Calculated properties

TaSi2 in P6222, randomly placed interstitial O atoms, 3.2 per 100 lattice sites | DFT-PBEsol (remark: the interstitials may not be on their most stable site) | density 9.05 g/cm³ | volume change from the perfect crystal with as many sites (uncertain by 0.5 points or more) 1.8 %
C in Fd-3m, Hg on C's site, net spin 1 μB at charge -1 and 0 μB at charge -2 | DFT-HSE06 | mass-weighted displacement ΔQ between the charge states (-1/-2) 0.86 amu^½ Å | largest displacement of an atom between the charge states (-1/-2) 0.05 Å
Hf2Si in I4/mcm, off-center Cl on the Hf site | DFT-PBEsol (remark: not checked against measurements) | formation energy relative to that of Cl's most stable site (extreme Hf-rich limit, where a native defect costs no energy) 5.23 eV | formation energy relative to that of Cl's most stable site (extreme Si-rich limit, where a native defect costs no energy) 0.00 eV | formation energy relative to that of Cl's most stable site (chemical potentials midway between their two extremes) 2.20 eV
amorphous InGaZnO4 (a-InGaZnO4), O atom (neighbours Zn at 2.09 Å (which has 5 O), In at 2.14 Å (5 O), In at 2.15 Å (4 O), In at 2.15 Å (5 O); 2.48 Å from the defect) at an O vacancy holding two H (charge 0; as two H on metals; the missing O was bonded to 3 In and 1 Zn; nearest metals Zn at 1.9 Å, In at 2.2 Å, In at 2.2 Å, In at 2.3 Å and Zn at 3.0 Å) | r2SCAN ΔSCF (remark: not checked against measurements; a learned potential made the glass) | core-level O 1s binding-energy shift (relative to its element's mean in the defect-free film) 0.19 eV
gaseous LaCl3⁻, doublet, anion of: lanthanum trichloride | ωB97X-D3(BJ) | harmonic wavenumber (mode 1 of 6 in ascending order) 42 cm-1 | harmonic wavenumber (mode 2 of 6 in ascending order) 63 cm-1 | harmonic wavenumber (mode 3 of 6 in ascending order) 69 cm-1 | harmonic wavenumber (mode 4 of 6 in ascending order) 274 cm-1 | harmonic wavenumber (mode 5 of 6 in ascending order) 290 cm-1 | harmonic wavenumber (mode 6 of 6 in ascending order) 291 cm-1
non-crystalline In-Ga oxide of metal composition In:Ga = 1:2, O atom (bonded to 3 Ga; 2.73 Å from the defect) at an O vacancy holding one H (charge +1; as H on metal; the missing O was bonded to 4 Ga; nearest metals Ga at 1.8 Å, Ga at 2.0 Å, Ga at 2.2 Å, Ga at 2.2 Å and Ga at 3.3 Å) | LAK on r2SCAN geometries (remark: such values missed their lab check; a learned potential made the glass) | quadrupole coupling C_Q of ¹⁷O 6.35 MHz
polar orthorhombic (Pca21) Hf0.5Zr0.5O2 with Er on 12.5% of the cation sites and compensating vacancies on 3.12% of the O sites, stress-free, one quasi-random Hf14Zr14Er4O62 cell, uniform polarization reversal with oxygen crossing the cation planes, through Pbcm | DFT-PBEsol (remark: not checked against measurements) | switching barrier 164.8 meV per formula unit | energy of the reversed state relative to the start, with the dopants left in place 19.4 meV per formula unit | spontaneous polarization (half the charge switched along c) 70.3 μC/cm²
gaseous TeH(SiMe3)⁺, doublet, cation of: hydrido(trimethylsilyl)tellurium | ωB97X-D3(BJ) | zero-point energy 3.228 eV